Computed values

Formula	Space group	System	lab value	Method	Calculated E_gap [eV]
Pt-Ag compound PtAg3	Pm-3m, No. 221	-	-	LDA	0.00
sodium tantalum bismuth oxide Na2TaBiO6	R3, No. 146	at 4 gigapascals	-	HSE	3.00
rhombohedral Ca3O5Si	-	-	-	r²SCAN	3.82
scandium tin oxide Sc4SnO8	C2/m, No. 12	-	-	DD-r2SCANH	6.65
lithium titanium nitride Li2TiN2	P-3m1, No. 164	uniaxial [1-100] strain of +1.2%	-	r²SCAN	1.16
GeIn2SnTe4	P2/m, No. 10	-	-	HISS+SOC	0.00
In5GaSe3S3	P3m1	+2.25% biaxial strain in the (0001) plane	-	HSE06+D3(BJ)	0.92
Br2Cl4Cs2Se	I4/mmm, No. 139	under biaxial strain of -3% in the (001) plane	-	HSE	2.89
wurtzite AlN	P63mc, No. 186	(10-10) plane strained biaxially by -3.6%, remaining dimensions unchanged	unstrained AlN (wurtzite, P63mc): band gap 6.2 eV (300 K, direct)	LDA	4.91
platinum copper germanide Pt2CuGe	Cmmm, No. 65	-	-	HSE	0.00
ordered In0.5Al0.5N	P3m1, No. 156	at 6 gigapascals	In0.5Al0.5N (alloy, wurtzite, P63mc): optical gap 2.56 eV (film, sputtered on sapphire, degenerate n-type 10^20-10^21 cm-3, Burstein-Moss shifted)	HSE	2.21
Al3GaP2Sb2	C2, No. 5	-	-	MS2	1.52